DFT results

PBEsol run on oxygen incorporated interstitially at the asymmetric Σ75 (3 -4 0)/(2 -11 10) interface between CsCl-type NiAl grains misoriented by 52.2°, MLFF-screened site, rank 100 out of 141 counting from the most stable, areal solute concentration 0.81 atoms/nm² (remark: not checked against measurements; counted from an added atom in the bulk, though it's lower there on a host's site; may depend on the cell's size) finished: segregation energy from an interstitial site in bulk NiAl (negative if bound) = -0.21 eV